Computed values

RhIrAl2 [P4/mmm, #123], keeping the RhNiAl2 lattice
functional: PBEsol
mean distance to the nearest neighbour: 2.525 Å
mean distance from the Ir site to its 8 nearest neighbours: 2.544 Å

layered hexagonal MgMoN2, biaxially strained by +2% in the (0001) plane, cell otherwise fixed
functional: PBEsol
mean distance to the nearest neighbour: 2.143 Å
shortest distance from Mo to its first shell of neighbours: 2.131 Å
longest distance from Mo to its first shell of neighbours: 2.131 Å

ZrNbC [R3m, #160], keeping the TiNbC lattice
functional: r²SCAN
mean distance to the nearest neighbour: 2.155 Å
mean distance from the Zr site to its 3 nearest neighbours: 2.225 Å

VB [Cmcm], on the lattice of MoB
functional: PBEsol
mean distance to the nearest neighbour: 2.075 Å
mean distance from the V site to its 7 nearest neighbours: 2.344 Å

yttrium arsenide (YAs) [Fm-3m, #225], keeping the YSb lattice
functional: PBEsol
mean distance to the nearest neighbour: 3.058 Å
mean distance from the As site to its 6 nearest neighbours: 3.058 Å

Al2BAs3 [I-4m2, #119], biaxially strained by -1.5% in the (110) plane, cell otherwise fixed
functional: PBEsol
mean distance to the nearest neighbour: 2.278 Å
shortest distance from B to its first shell of neighbours: 2.172 Å
longest distance from B to its first shell of neighbours: 2.172 Å

VZrC2 [P-6m2], on the lattice of VTaC2
functional: PBEsol
mean distance to the nearest neighbour: 2.066 Å
mean distance from the Zr site to its 5 nearest neighbours: 2.086 Å

SrSn2Sb2 [P-3m1, #164], keeping the SrZn2Sb2 lattice
functional: PBEsol
mean distance to the nearest neighbour: 2.913 Å
mean distance from the Sn site to its 4 nearest neighbours: 2.982 Å

antiperovskite La3AlN [Pm-3m, #221], keeping the La3InN lattice
functional: PBEsol
mean distance to the nearest neighbour: 2.742 Å
mean distance from the Al site to its 12 nearest neighbours: 3.581 Å

Al [Fm-3m], +2% uniaxial strain along [001], other dimensions held
functional: PBEsol
mean distance to the nearest neighbour: 2.838 Å
shortest distance from Al to its first shell of neighbours: 2.838 Å
longest distance from Al to its first shell of neighbours: 2.867 Å

ordered Si0.5Sn0.5 [P-6m2, #187], biaxially strained by -2.4% in the (0001) plane, cell otherwise fixed
functional: r²SCAN
mean distance to the nearest neighbour: 2.452 Å
shortest distance from Si to its first shell of neighbours: 2.348 Å
longest distance from Si to its first shell of neighbours: 2.556 Å

NaGaTe2 [I-42d, #122], keeping the CuGaTe2 lattice
functional: PBEsol
mean distance to the nearest neighbour: 2.546 Å
mean distance from the Na site to its 4 nearest neighbours: 2.695 Å

rock-salt HfN [Fm-3m], +1.6% uniaxial strain along [110], other dimensions held
functional: PBEsol
mean distance to the nearest neighbour: 2.251 Å
shortest distance from Hf to its first shell of neighbours: 2.251 Å
longest distance from Hf to its first shell of neighbours: 2.269 Å

rock-salt barium selenide [Fm-3m, #225], biaxially strained by +1% in the (001) plane, cell otherwise fixed
functional: PBEsol
mean distance to the nearest neighbour: 3.279 Å
shortest distance from Se to its first shell of neighbours: 3.279 Å
longest distance from Se to its first shell of neighbours: 3.312 Å

Pt7Li [Fm-3m, #225], keeping the Pt7Cu lattice
functional: PBEsol
mean distance to the nearest neighbour: 2.745 Å
mean distance from the Li site to its 12 nearest neighbours: 2.745 Å

yttrium diboride (YB2) [P6/mmm, #191], keeping the ScB2 lattice
functional: PBEsol
mean distance to the nearest neighbour: 2.039 Å
mean distance from the Y site to its 12 nearest neighbours: 2.508 Å

wurtzite zinc sulfide [P63mc, #186], biaxially strained by -3% in the (11-20) plane, cell otherwise fixed
functional: PBEsol
mean distance to the nearest neighbour: 2.269 Å
shortest distance from Zn to its first shell of neighbours: 2.269 Å
longest distance from Zn to its first shell of neighbours: 2.274 Å

cesium bismuthide (Cs3Bi) [Fm-3m, #225]
functional: PBEsol
mean distance to the nearest neighbour: 3.979 Å
lattice constant a: 9.190 Å
mean distance from the Cs site to its 8 nearest neighbours: 3.979 Å
measured: a = 9.31 Å (BiF3 type)

Sc2GaN3 [I4/mmm, #139], keeping the Sc2AlN3 lattice
functional: r²SCAN
mean distance to the nearest neighbour: 2.122 Å
mean distance from the Ga site to its 6 nearest neighbours: 2.178 Å

LaIn3 [Pm-3m, #221], +4.5% axial strain along [110] at fixed cross-section
functional: PBEsol
mean distance to the nearest neighbour: 3.327 Å
shortest distance from In to its first shell of neighbours: 3.327 Å
longest distance from In to its first shell of neighbours: 3.477 Å

AgLi [I41/amd, #141], keeping the AgAl lattice
functional: PBEsol
mean distance to the nearest neighbour: 2.813 Å
mean distance from the Li site to its 12 nearest neighbours: 2.844 Å

MoVN2 [P-6m2, #187], keeping the NbVN2 lattice
functional: PBEsol
mean distance to the nearest neighbour: 2.110 Å
mean distance from the Mo site to its 6 nearest neighbours: 2.141 Å

wurtzite indium nitride, biaxially strained by +4.5% in the (0001) plane, cell otherwise fixed
functional: PBEsol
mean distance to the nearest neighbour: 2.206 Å
shortest distance from In to its first shell of neighbours: 2.206 Å
longest distance from In to its first shell of neighbours: 2.226 Å

BaAlGeH [P3m1, #156], +1.6% axial strain along [0001] at fixed cross-section
functional: PBEsol
mean distance to the nearest neighbour: 2.153 Å
shortest distance from H to its first shell of neighbours: 1.745 Å
longest distance from H to its first shell of neighbours: 1.745 Å

Sc2Si [P63/mmc, #194], keeping the Sc2Al lattice
functional: PBEsol
mean distance to the nearest neighbour: 2.881 Å
mean distance from the Si site to its 11 nearest neighbours: 3.056 Å

HfWC2 [P-3m1, #164], keeping the HfTaC2 lattice
functional: PBEsol
mean distance to the nearest neighbour: 2.274 Å
mean distance from the W site to its 6 nearest neighbours: 2.242 Å

SrMg2Sb2 [P-3m1, #164], biaxially strained by +2% in the (0001) plane, cell otherwise fixed
functional: PBEsol
mean distance to the nearest neighbour: 3.008 Å
shortest distance from Sr to its first shell of neighbours: 3.401 Å
longest distance from Sr to its first shell of neighbours: 3.401 Å

B1 magnesium oxide, strained +1.5% in shear between [110] and [001]
functional: PBEsol
mean distance to the nearest neighbour: 2.108 Å
shortest distance from Mg to its first shell of neighbours: 2.108 Å
longest distance from Mg to its first shell of neighbours: 2.108 Å

Nb3Ag [Cmmm, #65], keeping the Mo3Ag lattice
functional: PBEsol
mean distance to the nearest neighbour: 2.692 Å
mean distance from the Nb site to its first shell of neighbours: 2.870 Å

platinum monogermanide (PtGe) [P63/mmc, #194], keeping the PtSn lattice
functional: PBEsol
mean distance to the nearest neighbour: 2.731 Å
mean distance from the Ge site to its 6 nearest neighbours: 2.742 Å

KLiSe [P4/nmm, #129], biaxially strained by +1.5% in the (110) plane, cell otherwise fixed
functional: PBEsol
mean distance to the nearest neighbour: 2.876 Å
shortest distance from K to its first shell of neighbours: 3.324 Å
longest distance from K to its first shell of neighbours: 3.418 Å

ordered Ga0.5Al0.5P [R3m, #160], keeping the InAlP2 lattice
functional: PBEsol
mean distance to the nearest neighbour: 2.454 Å
mean distance from the Ga site to its 4 nearest neighbours: 2.456 Å